First-principles data

formula	case	functional	remark	result
Cl/Si(100) at a coverage of 10.2 atoms/nm² (starting from the clean p(2×2) buckled-dimer surface)	one impact of a neutral 35 eV Ar atom, normal incidence, aimed 0.1 Å from the highest Si atom, on a line passing 1.85 Å from an Cl 1.0 Å above the top and 0.10 Å from an Si at the top, slab at 0 K, depths below the host's highest atom, negative above it	r²SCAN molecular dynamics	one trajectory, not a mean	gain in potential energy (at 43.4 fs) 11.73 eV; gain in potential energy (at 75.1 fs) 21.28 eV; gain in potential energy (at 102.1 fs) 21.11 eV; gain in potential energy (at 129.1 fs) 22.73 eV; gain in potential energy (at 171.1 fs) 20.82 eV; gain in potential energy (at 631.6 fs) 11.01 eV
(110)-oriented tungsten with 3.5 × 10¹⁴ oxygen atoms/cm² added to its bare surface	recoil ejection of W from the surface, single MD trajectory, 12.17 eV outward normal recoil of W (10 W-W, 1 W-O surface bonds, depth 1.15 Å below the top atom), cell area 0.85 nm², 0 K	r²SCAN molecular dynamics	-	gain in potential energy (at 155.31 fs) 10.21 eV; gain in potential energy (at 209.31 fs) 10.71 eV; gain in potential energy (at 275.31 fs) 10.83 eV
initially bare amorphous HfO2 surface modified by 0.8 added HF per nm²	recoil ejection of HfF from the surface, single trajectory, recoil energy 27.29 eV, whole HfF group kicked along the outward surface normal, 5 Hf–O bonds to the surface, group's Hf atom 2.00 Å below the topmost atom, 1.19 nm² cell, 0 K	r²SCAN molecular dynamics	a learned potential made the glass	gain in potential energy (at 10.3 fs) 1.40 eV; gain in potential energy (at 20.8 fs) 3.81 eV; gain in potential energy (at 31.3 fs) 5.90 eV; gain in potential energy (at 44.8 fs) 8.21 eV; gain in potential energy (at 58.3 fs) 10.73 eV; gain in potential energy (at 73.3 fs) 11.48 eV
α-cristobalite SiO2(101) with 4.9 F per nm², then modified (added HF: 3.7 per nm²)	recoil ejection of OSiF2(OH) from the surface, kick along the outward normal to the group OSiF2(OH) as a whole, which has 1 O-Si bond to the surface and whose O lies 2.60 Å below the highest atom, 1.63 nm² cell at 0 K, one trajectory after a recoil of 12.48 eV	r²SCAN molecular dynamics	-	gain in potential energy (at 11.8 fs) 1.47 eV; gain in potential energy (at 22.3 fs) 3.08 eV; gain in potential energy (at 36.19 fs) 5.44 eV; gain in potential energy (at 53.39 fs) 8.20 eV; gain in potential energy (at 80.6 fs) 8.77 eV; gain in potential energy (at 116.47 fs) 8.82 eV
rearranged form of fluorinated wurtzite ZnO(10-10), with F	recoil ejection of F from the surface, kick along the outward normal to the F atom, which has 3 F-Zn bonds to the surface and lies 1.93 Å below the highest atom, 1.34 nm² cell at 0 K, one trajectory after a recoil of 7.238 eV	r²SCAN molecular dynamics	-	gain in potential energy (at 64.09 fs) 5.94 eV; gain in potential energy (at 81.53 fs) 6.21 eV
rearranged form of amorphous Al2O3 with F	one impact of a neutral 35 eV Ar atom, incident along the normal, on a line that passes 1.32 Å from F 0.7 Å above the top and 1.45 Å from Al 0.5 Å below the top, slab at 0 K, depths below the host's highest atom, negative above it	r²SCAN molecular dynamics	one trajectory, not a mean; a learned potential made the glass	gain in potential energy (at 32 fs) 10.70 eV; gain in potential energy (at 34.8 fs) 11.10 eV; gain in potential energy (at 58.1 fs) 18.17 eV; gain in potential energy (at 90.7 fs) 22.18 eV; gain in potential energy (at 131.7 fs) 18.92 eV; gain in potential energy (at 165.2 fs) 14.65 eV
monolayer of MoS2, then modified (S replaced by 2 O: 11.5 per nm²)	recoil ejection of MoO4 from the surface, MoO4 incl. shared ligands, outward surface-normal recoil of 24.06 eV (one trajectory), 2 Mo-O, 3 O-Mo surface bonds, Mo 1.85 Å below the top atom, 1.40 nm² cell, 0 K	r²SCAN molecular dynamics	-	gain in potential energy (at 9.73 fs) 2.01 eV; gain in potential energy (at 20.14 fs) 4.49 eV; gain in potential energy (at 30.7 fs) 5.18 eV; gain in potential energy (at 42.78 fs) 5.89 eV; gain in potential energy (at 57.12 fs) 7.28 eV; gain in potential energy (at 69.76 fs) 8.26 eV
bare Ru(10-10)	recoil ejection of Ru from the surface, kick along the outward normal to the Ru atom, which has 10 Ru-Ru bonds to the surface and lies 0.68 Å below the highest atom, 0.92 nm² cell at 0 K, one trajectory after a recoil of 8.884 eV	r²SCAN molecular dynamics	-	gain in potential energy (at 14.19 fs) 1.00 eV; gain in potential energy (at 26.07 fs) 1.63 eV; gain in potential energy (at 40.78 fs) 1.87 eV; gain in potential energy (at 53.41 fs) 2.53 eV; gain in potential energy (at 69.92 fs) 3.93 eV; gain in potential energy (at 89.43 fs) 5.46 eV
reconstructed, unterminated β-Si3N4(0001) slab	one impact of a neutral 15 eV Ar atom, incidence: normal, impact parameters: 1.78 Å (N, 0.8 Å deep) and 0.46 Å (Si, 1.9 Å deep), slab temperature: 0 K, depth origin: topmost host atom, positive downward	r²SCAN molecular dynamics	one trajectory, not a mean	gain in potential energy (at 177.8 fs) 2.79 eV